Within LAK, alpha-BiLi is found to have a resistivity–mean free path product in the basal plane of 8.800 10⁻¹⁶ Ω m² and a ρλ figure of merit for c-axis transport of 16.16 10⁻¹⁶ Ω m².
ε-ZrH2 (I4/mmm) was studied in DFT (PBE), where its resistivity–mean free path product in the basal plane equals 20.19 10⁻¹⁶ Ω m² and its ρλ figure of merit for c-axis transport equals 18.30 10⁻¹⁶ Ω m².
RhSn (P6$_{3}$/mmc) was studied in DFT (PBEsol), where its resistivity–mean free path product in the basal plane equals 9.157 10⁻¹⁶ Ω m² and its ρλ figure of merit for c-axis transport equals 22.53 10⁻¹⁶ Ω m².
bct In (external pressure of 1 GPa) was studied in DFT (PBE), where its resistivity–mean free path product in the basal plane equals 7.110 10⁻¹⁶ Ω m² and its ρλ figure of merit for c-axis transport equals 7.742 10⁻¹⁶ Ω m².